Simulation summary

rSCAN run on hcp Cu, neutral interstitial H atom (H_i), periodic cell with 36 atoms finished: DOS near EF (about ±0.4 eV) = 0.295 states/eV per atom
SevenNet-0 (machine-learned potential) run on tetragonal CaMgSe2 (P4/mmm) finished: Debye temperature (elastic) = 319.3 K
PBE run on Zr2CSn MAX phase (P63/mmc), Ga substituting for Sn, 25% Ga finished: DOS near EF (about ±0.4 eV) = 0.356 states/eV per atom
PET-OMAD-S+D3(BJ) (machine-learned potential) run on zincblende GaAs finished: E_form = -0.27 eV atom⁻¹ [experiment: formation enthalpy = -74.1 kJ/mol (zincblende, 298.15 K)]
GLLB-SC run on Pt2SeSTe2, nanosheet finished: electron band mass = 1.41 m0
GLLB-SC run on SnSi5C6 (P31m), (10-10) surface, 4.8 Å film finished: calculated electronic band gap = 1.29 eV
LDA run on InI (Cmcm), (100) surface, 7.1 Å film finished: E_vac − E_CBM = 3.80 eV
LDA run on rhombohedral SnCdTe2 (R-3m), (11-20) facet, t_film = 6.5 Å finished: work function φ = 4.77 eV
SevenNet-l3i5+D3(BJ) (machine-learned potential) run on monoclinic HfO2, (010) facet, t_film = 7.8 Å finished: surface energy σ = 2.63 J/m²
PBEsol+D3(BJ) run on monoclinic In2Si2O7 (C2/m) (remark: doubtful: it includes the strain energy of another functional's geometry) finished: E_form = -2.32 eV atom⁻¹
PET-OMat-S (machine-learned potential) run on orthorhombic Pt3SiGe (Cmcm) finished: cell volume per atom = 15.9 Å³/atom
PBEsol run on GaAlSb2 (P3m1) finished: E_form = -0.10 eV atom⁻¹